DFT results

| Crystal | Functional | Remark | Work of separation relative to the crystal's relaxed free surfaces [J/m2] | Ideal work of cleavage of the bulk crystal on the GB planes [J/m2] |
|---|---|---|---|---|
| the Σ61 (650)[001] symmetric tilt grain boundary in fcc Al | DFT-r2SCAN | not checked against measurements | 1.83 | 2.25 |
| [1-10] asymmetric tilt Σ3 (441)/(225) GB of Si (diamond structure) | DFT-r2SCAN | not checked against measurements | 2.99 | 3.45 |
| Σ7 (321)[-111] symmetric tilt grain boundary in rock-salt MgO | DFT-r2SCAN | not checked against measurements | 3.03 | 5.60 |
| Ta (bcc) Sigma 13 (320)[001] STGB | DFT-r2SCAN | not checked against measurements | 4.12 | 5.38 |